DFT results

PBE run on MgHfSi2O7 (C2), Ga substituting for Si, 1 in 6 finished: substitution energy = 5.31 eV
PBE run on HfSe2, substitutional platinum impurity at the hafnium site (PtHf) in a sheet, 1 in 12 (remark: doubtful: it includes the strain energy of another functional's geometry) finished: substitution energy = 3.55 eV
r²SCAN run on ordered SnSi1.5Ge0.5C2 (Cm), substitutional nitrogen impurity at the carbon site (NC) (site 4 of 4), 1 in 12 finished: substitution energy = -0.22 eV
PBEsol run on beta-SrSi2, substitutional barium impurity at the strontium site (BaSr), 1 in 10 finished: substitution energy = 0.11 eV
r²SCAN run on ordered Cd0.5Hg0.5Se0.5Te0.5 (R3m), substitutional arsenic impurity at the selenium site (AsSe), 1 in 7 finished: substitution energy = 1.54 eV
AM05 run on O3-type NaCrS2 (R-3m), substitutional bromine impurity at the sulfur site (BrS), 1 in 14 (remark: doubtful: it includes the strain energy of another functional's geometry) finished: substitution energy = 0.69 eV
PBE run on Al3As2Sb (P3m1), substitutional tellurium impurity at the arsenic site (TeAs) (site 1 of 2), 1 in 8 (remark: doubtful) finished: substitution energy = 0.91 eV
r2SCAN+rVV10 run on GeSb2Se2Te2 (R3m), substitutional gallium impurity at the germanium site (GaGe), 1 in 4 (remark: doubtful: it includes the strain energy of another functional's geometry) finished: substitution energy = -0.18 eV
WC run on Al5P3As2 (R3m), Sn substituting for As (site 1 of 2), 1 in 6 (remark: doubtful: it includes the strain energy of another functional's geometry) finished: substitution energy = 2.37 eV
LAK run on InGa2P2As (P3m1), substitutional nitrogen impurity at the phosphorus site (NP) (next to 4 Ga), 1 in 8 (remark: doubtful: it includes the strain energy of another functional's geometry) finished: substitution energy = 1.87 eV
SevenNet-0+D3(BJ) (machine-learned potential) run on hexagonal GaS, substitutional selenium impurity at the sulfur site (SeS), 1 in 16 finished: substitution energy = 0.33 eV
r²SCAN run on rock-salt MgSe, substitutional antimony impurity at the selenium site (SbSe), 1 in 16 finished: substitution energy = 3.81 eV
r²SCAN run on CsCl-type IrAl, substitutional silicon impurity at the aluminum site (SiAl), 1 in 16 finished: substitution energy = 1.75 eV
PBE run on spinel-type Fe2AlO4, substitutional lead impurity at the aluminum site (PbAl), 1 in 4 (remark: doubtful: it includes the strain energy of another functional's geometry) finished: substitution energy = 5.79 eV
PET-OMat-S (machine-learned potential) run on ZnCdSe2 (P3m1), Ga substituting for Zn (site 1 of 2), 1 in 8 finished: substitution energy = 0.74 eV
MACE-MPA-0 (machine-learned potential) run on ordered Hf0.5Zr0.5O2 (Pc), substitutional lanthanum impurity at the zirconium site (LaZr), 1 in 4 finished: substitution energy = 2.07 eV
PBEsol run on diamond-cubic Ge (Fd-3m), substitutional phosphorus (PGe), 1 in 32 finished: substitution energy = 0.57 eV
MACE-MPA-0 (machine-learned potential) run on Ge3Si3N8 (Pm), Se substituting for N (site 6 of 8), 1 in 16 finished: substitution energy = 3.51 eV
WC run on HfWO4 (Cmmm), In substituting for W, 1 in 4 (remark: doubtful: it includes the strain energy of another functional's geometry) finished: substitution energy = -1.32 eV
MACE-MPA-0 (machine-learned potential) run on AuCuSnBi (P3m1), substitutional antimony impurity at the tin site (SbSn), 1 in 9 finished: substitution energy = 0.10 eV
PBEsol run on ZnCdSn2O6 (R3), Ga substituting for Sn (site 2 of 2), 1 in 8 finished: substitution energy = 1.53 eV
PBE+D3(BJ) run on InTe (P63/mmc), substitutional zinc impurity at the indium site (ZnIn), 1 in 16 (remark: doubtful) finished: substitution energy = 0.35 eV
PBEsol run on Ag5PS4Cl2 (Amm2), substitutional bromine impurity at the sulfur site (BrS) (4-fold site), 1 in 12 finished: substitution energy = 0.77 eV
MACE-MPA-0 (machine-learned potential) run on TiTaNbC3 (P3m1), Mn substituting for Ti, 1 in 4 finished: substitution energy = 3.08 eV